tetragonal thorium silicate (ThSiO₄) (#88), interstitial copper by r2SCAN, against HSE06's band edges -> donor energy level below the bottom of the conduction band 1.32 eV, acceptor transition level relative to the valence band maximum 5.43 eV, deepest defect level measured from the nearest band edge 2.31 eV
cubic cobalt aluminum boride Co₁₀AlB₃ (#225) by r2SCAN -> V/N 9.9 Å3/atom
rhombohedral BaLaGaHfO₆ (#146) by HSE06 -> calculated band gap 6.18 eV
Ba2CdHfO5 (Ima2) by r2SCAN -> B0 107 GPa
tetragonal Cs₃Ag₂H₄Br₄F₅ (#111) by r2SCAN+rVV10 -> calculated band gap 3.11 eV
trigonal Ra₂P₂S₆(0001) (#164) by r2SCAN+rVV10 -> ionization potential 5.55 eV
rhombohedral intermetallic Y₂ReIr₃(202̄5) (#166) by r2SCAN -> workfunction 3.38 eV
half-Heusler LiCdP (F-43m) by HSE06 -> calculated direct band gap 1.46 eV, calculated band-gap energy (incl. SOC) 1.44 eV [lab value: band gap = 1.3 eV (half-Heusler)]
Ba7Al2Bi (Cmc21) by r2SCAN -> calculated direct band gap 0.13 eV
ZnBe4S5 (I-4) by r2SCAN, averaged at 300 K, over all directions -> direction-averaged hole mass 0.76 m0
orthorhombic magnesium zinc oxide Mg₇Zn₃O₁₀ (#59) by HSE06 -> calculated band gap 4.51 eV
PbCu16Zn7Ge7SiS32 (P1) by r2SCANh -> calculated density 4.45 g/cm³, decomposition energy (negative if stable) 43 meV per atom